GGA-PBEsol run on VNi2Ir (P4/mmm) finished: incompressibility = 276 GPa
r²SCAN+rVV10 run on Pd5AgSi (P4/mmm) finished: incompressibility = 173 GPa
r²SCAN+rVV10 run on CdBiAs (P3m1) finished: formation enthalpy = 0.05 eV/atom
rev-vdW-DF2 run on NbTe3 (P21/m) finished: ρ = 7.28 g/cm³, signed distance to the hull of all other phases (positive above) = 61 meV per atom, electronic density of states at the Fermi level N(E_F) = 0.42 per eV per atom
rev-vdW-DF2 run on BiGeTe3 (R-3) finished: formation enthalpy = -0.14 eV/atom
DD-r²SCANH with spin-orbit coupling run on ordered Hg0.75Zn0.25S (P-43m) finished: calculated bandgap = 1.04 eV
r²SCAN run on W4GaC2 (Cmcm) finished: magnetization M = 0.00 μ_B/atom
r²SCAN run on Mn3Pd9In3Al (Pm-3m) finished: calculated bandgap = 0.00 eV